Simulation summary

CsNbO9S2 in Pnma, #62; r²SCAN; nearest neighbours (S–O) 1.43 Å; nearest neighbours (Nb–O) 1.70 Å; nearest neighbours (Cs–O) 2.95 Å
Rh4PtAl5 in P4/mmm; r²SCAN; nearest neighbours (Rh–Al) 2.57 Å; nearest neighbours (Pt–Al) 2.62 Å
AgNiCaGe2 in I-4m2, #119; r²SCAN; nearest neighbours (Ge–Ge) 2.48 Å; nearest neighbours (Ag–Ge) 2.49 Å; nearest neighbours (Ni–Ge) 2.49 Å; nearest neighbours (Ca–Ge) 3.24 Å
Ho(C2O4)F·4H2O in C2/c, #15; r2SCAN+rVV10; nearest neighbours (H–O) 0.97 Å; nearest neighbours (C–O) 1.25 Å; nearest neighbours (Ho–F) 2.16 Å
CdPb2Br6 in P-3, #147; r2SCAN+rVV10; nearest neighbours (Cd–Br) 2.79 Å; nearest neighbours (Pb–Br) 2.99 Å
Tl3TeF in Pm-3m, #221; r2SCAN+rVV10; nearest neighbours (Tl–F) 2.62 Å; nearest neighbours (Tl–Te) 3.70 Å
Sn4Pt3IrCa2 in P-4m2, #115; r²SCAN; nearest neighbours (Pt–Sn) 2.60 Å; nearest neighbours (Ir–Sn) 2.65 Å; nearest neighbours (Ca–Sn) 3.35 Å
AuPdBa2 in Fm-3m, #225; r²SCAN; nearest neighbours (Ba–Au) 3.40 Å; nearest neighbours (Ba–Pd) 3.40 Å
SnCu4Mn in F-43m, #216; r²SCAN; nearest neighbours (Cu–Cu) 2.44 Å; nearest neighbours (Cu–Sn) 2.87 Å; nearest neighbours (Mn–Cu) 2.87 Å
NpCaF6 in Fm-3m, #225; r²SCAN; nearest neighbours (Np–F) 2.17 Å; nearest neighbours (Ca–F) 2.25 Å
GaAg2GeTe4 in I-4, #82; r2SCAN+rVV10; nearest neighbours (Ga–Te) 2.64 Å; nearest neighbours (Ag–Te) 2.75 Å; nearest neighbours (Ge–Te) 2.75 Å
CrGeO4 in Cmmm; r2SCAN+U; nearest neighbours (Ge–O) 1.88 Å; nearest neighbours (Cr–O) 1.89 Å
ThRb2Br2Cl4 in I4/mmm, #139; r2SCAN+rVV10; nearest neighbours (Th–Cl) 2.66 Å; nearest neighbours (Th–Br) 2.84 Å; nearest neighbours (Rb–Br) 3.72 Å
TaMg2N3 in Cmc21, #36; r²SCAN; nearest neighbours (Ta–N) 1.90 Å; nearest neighbours (Mg–N) 2.08 Å
AuRu2Hf3 in P4/mmm, #123; r²SCAN; nearest neighbours (Hf–Ru) 2.79 Å; nearest neighbours (Hf–Au) 2.96 Å
Mn2IBr2F in P3m1; r2SCAN+U+rVV10; nearest neighbours (Mn–F) 2.31 Å; nearest neighbours (Mn–Br) 2.70 Å; nearest neighbours (Mn–I) 2.83 Å